ZnGeSe3 [R-3] by MACE-MPA-0 (machine-learned potential) → elastic constant C44 2.04 GPa, Poisson's ratio (Hill average) 0.350